| formula | theory | energy from the start [eV] |
|---|---|---|
| SiC: 4H-SiC with 2 C added and 1 Si removed, structure 8dca1e | r2SCAN | -0.91 |
| Si: the Si(001) surface with 1 C and 2 H added, and 2 Si removed, structure 39d29a | PBEsol | 0.99 |
| HfO2: polar orthorhombic HfO2 with 1 N, 1 Zr and 1 H added, and 1 Hf and 1 O removed, structure c59b61 | PBEsol | 0.35 |
| In2O3: In2O3 with 1 F and 2 H added, structure dec827 | PBEsol | 0.00 |
| MoSe2: monolayer MoSe2 with 1 Mo, 1 Ti and 1 H added, structure c5006e | PBEsol | 0.53 |
| InP: InP with 1 Be, 1 Mg and 2 H added, and 2 In removed, structure 841a49 | r2SCAN | -0.55 |
| MgO: MgO with 2 B and 1 N added, and 1 Mg and 1 O removed, in charge state +1, structure 141d32 | PBEsol | -5.52 |
| BN: monolayer hexagonal BN with 3 C added and 2 N removed, structure 0afe86 | PBEsol | -3.91 |
| AlN: AlN with 2 B and 1 Si added, and 2 Al removed, in charge state +2, structure a2893c | r2SCAN | -3.08 |
| SiO2: α-quartz with 1 B, 2 O and 1 H added, structure 81e25e | PBEsol | -13.63 |
| C: diamond with 1 N, 2 Si and 1 H added, and 4 C removed, in charge state −1, structure d69789 | PBEsol | 1.32 |
| single-layer MoS2 after addition of 2 C and 2 H and removal of 2 S (structure 659845) | r2SCAN | -0.45 |
| GaN: GaN with 1 F, 1 Mg and 2 H added, and 1 Ga and 1 N removed, in charge state +1, structure 1eb194 | r2SCAN | 0.29 |
| WSe2: monolayer WSe2 with 1 Au, 1 F and 2 W added, and 3 Se removed, structure ad854b | PBEsol | 0.73 |
| TiN: the TiN(001) surface with 2 O and 1 H added, and 1 N removed, structure 535a40 | PBEsol | 0.16 |
| Cu: the Cu(100) surface with 1 O and 1 H added, structure deb521 | r2SCAN | -0.29 |